First-principles data

Within DFT (PBE), CsCl-type ZnY (biaxially strained by +2% in the (111) plane, cell otherwise fixed) (remark: without LO-TO splitting) is found to have an ω_max(Γ) of 149 cm-1. Within DFT (PBEsol), Al2IrTa (I-4m2) is found to have a N(EF) of 0.566 states/eV per atom and a mean carrier speed at the Fermi energy of 3.500 10⁵ m/s. KTaO3 (Pm-3m) (+2.4% biaxial strain in the (111) plane) was studied in DFT (r2SCAN), where its ΔE vs. the undeformed cell equals 16.50 meV/atom and its half-trace of the in-plane stress tensor (compression negative) equals 8.722 GPa. Cd3Ag2Au3Pd4 (P-3m1) (constrained to the Pd4Au3Ag2In3 lattice) was studied in MS2, where its calculated VBM–CBM gap equals 0.00 eV. Within DFT (r2SCAN), Na2Li2OTe (R3m) (remark: doubtful) is found to have a directionally averaged hole effective mass (harmonic mean) of 0.569 m₀. Within DFT (PBE), YCoGa5 (P4/mmm) (at 1.5 GPa) is found to have a lattice constant a of 4.204 Å, a lattice constant c of 6.797 Å, a theoretical density of 6.861 g/cc, an average nearest-neighbor distance of 2.609 Å, a distance from cobalt to the closest atom in its first coordination shell of 2.464 Å and a longest Co bond length in the first coordination shell of 2.464 Å. In the lab, YCoGa5 (HoCoGa5 type, P4/mmm) at ambient pressure shows a = 4.218, c = 6.805 Å. MoVN2 (P-3m1) (biaxially strained by +2.4% in the (0001) plane, cell otherwise fixed) was studied in DFT (PBEsol), where its average nearest-neighbor distance equals 2.111 Å, its distance from nitrogen to the closest atom in its first coordination shell equals 2.087 Å and its longest N bond length in the first coordination shell equals 2.185 Å. Within DFT (PBEsol), NiFe (Pm-3m) is found to have an E_form of 0.11 eV atom⁻¹.